Task: estimate the DFT-r2SCAN result for the (210) facet of tetragonal CsZr₄O₁₆As₃ in P-42m, No. 111 (remark: may be polar).
Answer: surface energy σ 0.87 J m-2